## OH–Si(111) with 100% coverage of the atop sites, Zr atom (in Cl3Zr; bonded to 3 Cl, and to 3 O of the surface) of reacted ZrCl4 (split into Cl3Zr (on O) and Cl (with no bond to the surface)), surface concentration Γ = 0.87 nm⁻²
r²SCAN ΔSCF on r²SCAN+rVV10 geometries results
remark: not checked against measurements; an idealized termination; other products may be lower; less sure for a transition metal in a compound
initial-state component of the Zr 3d5/2 binding energy shift with respect to Zr coordinated by 4 Cl atoms in gaseous ZrCl4: -0.81 eV